Computed values

monoclinic BaSrPtI (No. 11) | PBEsol | mean bond length at the Sr site for 4-fold coordination 3.177 angstrom | mean bond length at the Ba site for 4-fold coordination 3.248 angstrom